Calculated properties

Crystal & Case & Functional & Remark & Result \\
\hline
amorphous HfO$_2$ film surface with an areal OH density of 6.7/nm² & reaction O-H* + MoCp2H2 → O-MoH2(C5H5)* + CpH (MoCp2H2 = bis(cyclopentadienyl)dihydridomolybdenum), lateral cell area: 1.19 nm² & r2SCAN+rVV10 & this method missed its lab check on barriers; one patch of a glass that a learned potential made & surface reaction barrier starting from the adsorbed state 2.07 eV; apparent barrier (transition state vs. separated reactants) 0.72 eV \\
Cu (111), bare & reaction [CH3O3S]* + Hf(NMe2)4 → NMe2* + [CH3O3S]Hf(NMe2)3* (Hf(NMe2)4 = tetrakis(dimethylamido)hafnium) at a full inhibitor layer of methanesulfonic acid (bound by MeSO3H → CH3SO3* + ½ H2; 5.4 per nm²), lateral cell area: 1.48 nm² & rev-vdW-DF2//r2SCAN+rVV10 & not checked against measurements; a lower path may exist; an inhibitor lifts off the surface, over an unknown barrier; from a constrained structure, not a true saddle; includes a rearrangement of the surface; other bonds change too; the reference layer relaxed to a lower form; the top may be a constrained point on the way into the layer & apparent barrier (transition state vs. separated reactants) 0.21 eV \\
bare Mo(110) & reaction Mo(CO)6 → Mo(CO)5* + CO* at a full inhibitor layer of butanethiol (bound by BuSH → C4H9S* + ½ H2; 5.9 per nm²), less one molecule per cell,, 1.54 nm² cell & r2SCAN+rVV10 & not checked against measurements; the inhibitors move aside, over an unknown barrier; the top may be a constrained point on the way into the layer; the top of the way in, as none of the reaction's own was located & apparent barrier (transition state vs. separated reactants) 1.21 eV; change in transition-state energy on inhibition, inhibited minus uninhibited, most favourable site on each surface 6.52 eV \\
W (110), bare & tris(tert-butoxy)(hydroxy)silane adsorbed on a full inhibitor layer of butanethiol (bound by BuSH → C4H9S* + ½ H2; 6.1 per nm²), less one molecule per cell,, 1.48 nm² surface unit cell, gas-phase pressure of 10 Pa & transition-state theory on optB88-vdW//r2SCAN+rVV10 & not checked against measurements; the reference layer relaxed to a lower form; with estimated vibrations & log10 of the equilibrium fractional coverage of the molecular (non-dissociated) precursor state at 250 °C, ignoring its reactions -6.9 \\
bare Ru(0001) & reaction Ru(tmm)(CO)3 → Ru(tmm)(CO)2* + CO* (Ru(tmm)(CO)3 = tricarbonyl(trimethylenemethane)ruthenium) at a full inhibitor layer of imidazole (bound by imidazole → C3H3N2* + ½ H2; 4.4 per nm²), 1.57 nm² cell, gas at 10 Pa & transition-state theory on r2SCAN+rVV10 & not checked against measurements; a spectator ligand has slipped on or left its metal; the inhibitors move aside, over an unknown barrier; with estimated vibrations & log₁₀ of the Arrhenius prefactor for the surface reaction starting from the adsorbed state, in s⁻¹, at 250 °C 12.5; common logarithm of the forward reaction rate coefficient (per second, from the adsorbed state) at 250 °C -11.1 \\
a-Si$_3$N$_4$ with an areal density of 4.3 per nm² for NH$_2$ and 4.3 per nm² for NH & reaction [C2H3O2]* + Ru(C6H6)(chd) → [C2H3O2]Ru(C6H6)* + chd (Ru(C6H6)(chd) = (benzene)(1,3-cyclohexadiene)ruthenium) at a full inhibitor layer of acetic acid (bound by AcOH + NH2* → C2H3O2* + NH3; 4.3 per nm²), less one molecule per cell,, 1.16 nm² surface unit cell, gas-phase pressure of 10 Pa & transition-state theory on optB88-vdW//r2SCAN+rVV10 & not checked against measurements; from a constrained structure, not a true saddle; its edge-sharing tetrahedra may be unusually reactive; one patch of a glass that a learned potential made; the slab has a lower form; the true top may be higher; with estimated vibrations & log10 of the net turnover frequency in s⁻¹ at 150 °C, neglecting competing reactions -21.9 \\
clean TiN(100) & reaction MoO2Cl2 → MoO2Cl* + Cl* at a full inhibitor layer of pyridine (bound by pyridine → C5H4N* + ½ H2; 4.5 per nm²), 1.78 nm² surface unit cell, gas-phase pressure of 10 Pa & transition-state theory on optB88-vdW//r2SCAN+rVV10 & not checked against measurements; from a constrained structure, not a true saddle; the top may be a constrained point on the way into the layer; with estimated vibrations & common logarithm of the rate coefficient for the reverse process (per second) at 400 °C 4.0 \\
amorphous SiO$_2$ film surface with an areal OH density of 4.1/nm² & bis(ethylcyclopentadienyl)ruthenium adsorbed on a full inhibitor layer of phenylphosphonic acid (bound by PhPO3H2 + OH* → PC6H6O3* + H2O; 3.4 per nm²), less one molecule per cell,, 1.45 nm² surface unit cell, gas-phase pressure of 10 Pa & transition-state theory on r2SCAN+rVV10 & not checked against measurements; one patch of a glass that a learned potential made; the slab has a lower form; with estimated vibrations & log10 of the equilibrium fractional coverage of the molecular (non-dissociated) precursor state at 250 °C, ignoring its reactions -8.2 \\
Si(110), with one H on each top Si atom & reaction Mo(CO)6 → Mo(CO)5* + CO, 1.25 nm² cell, gas at 10 Pa & transition-state theory on rev-vdW-DF2//r2SCAN+rVV10 & this method missed its lab check on sticking probabilities & log10 of the net turnover frequency in s⁻¹ at 150 °C, neglecting competing reactions -14.5; log10 of the net turnover frequency in s⁻¹ at 250 °C, neglecting competing reactions -11.6; log10 of the net turnover frequency in s⁻¹ at 350 °C, neglecting competing reactions -9.6; log10 of the net turnover frequency in s⁻¹ at 450 °C, neglecting competing reactions -8.2 \\
amorphous Si$_2$N$_2$O slab bearing NH$_2$ (1.7 nm⁻²), OH (3.4 nm⁻²) and NH (3.4 nm⁻²) & reaction N-H* + MoCl5 → N-MoCl4* + HCl, 1.18 nm² surface unit cell, gas-phase pressure of 10 Pa & transition-state theory on HSE06-D3(BJ)//r2SCAN+rVV10 & r2SCAN+rVV10 missed its lab check on sticking probabilities; its edge-sharing tetrahedra may be unusually reactive; one patch of a glass that a learned potential made; the slab has a lower form; with estimated vibrations & log10 of the fraction of impinging molecules that react at 250 °C -0.1 \\